Calculated properties

α-quartz SiO2(0001) with 9.7 geminal silanols per nm², F-substituted at 6.3 OH sites per nm², one impact of a neutral 50 eV Ar atom, incident along the normal, aimed at a point 0.1 Å from the highest Si atom, on a line that passes 1.10 Å from F 0.1 Å above the top and 1.50 Å from O 0.4 Å below the top, slab at 0 K, at the moment of the greatest force on the projectile / PBEsol on r2SCAN geometries (remark: not checked against measurements; one trajectory, not a mean) / potential energy U, with U = 0 for the slab at rest and the projectile infinitely far away: 17.98 eV
clean TiN(100) surface, one impact of a neutral 25 eV O atom, incident along the normal, aimed at a point 0.1 Å from the highest Ti atom, on a line that passes 0.10 Å from Ti 0.2 Å below the top and 0.10 Å from N 2.2 Å below the top, slab at 0 K, at the moment of the greatest force on the projectile / r2SCAN+rVV10 on r2SCAN geometries (remark: not checked against measurements; the pseudopotentials make the closest collision's repulsion too high; one trajectory, not a mean) / potential energy U, with U = 0 for the slab at rest and the projectile infinitely far away: 20.06 eV
Si0.5Ge0.5(100)-p(2×2) (clean, buckled dimers), one impact of a neutral 50 eV Ar atom, incident at 55° from the normal, on a line that passes 1.65 Å from Ge at the top and 1.99 Å from Ge 1.5 Å below the top, slab at 0 K, at the moment of the greatest force on the projectile / r2SCAN+rVV10 on r2SCAN geometries (remark: not checked against measurements; one trajectory, not a mean) / potential energy U, with U = 0 for the slab at rest and the projectile infinitely far away: 10.57 eV
Si(100)-(2×1) surface with all dimers doubly occupied by F (one per dimer atom), one impact of a neutral 25 eV Kr atom, perpendicular incidence, target point 0.1 Å from the highest Si, line 0.59 Å from F lying 1.5 Å above the top and 0.10 Å from Si lying at the top, substrate at 0 K, snapshot at the projectile's force maximum / r2SCAN (remark: not checked against measurements; one trajectory, not a mean) / potential energy U, with U = 0 for the slab at rest and the projectile infinitely far away: 5.66 eV